First-principles data

## wurtzite AlN in P63mc, Mg on Al's site next to a vacancy of N, charge -1, spin 1/2, about Cs symmetry, nucleus: Al with 4 N at 1.88 to 1.89 Å, 3.04 Å from the atom with the most spin
r²SCAN on HSE06 geometries results
remark: the isotropic part lacks core polarization
isotropic component of the aluminum-27 hyperfine interaction: 19.1 MHz
²⁷Al dipolar hyperfine coupling b (A_∥ = a_iso + 2b): 1.54 MHz

## theta-aluminium oxide in C2/m, (V_Al + H_i) complex, charge -1, spin 1/2, on the Al site with 4 O at a mean 1.77 Å, about Cs symmetry, nucleus: Al with 4 O at 1.75 to 1.80 Å, 4.32 Å from the atom with the most spin, mean of 2 alike
HSE06 results
remark: the isotropic part lacks core polarization
isotropic component of the aluminum-27 hyperfine interaction: 0.61 MHz
²⁷Al dipolar hyperfine coupling b (A_∥ = a_iso + 2b): 0.33 MHz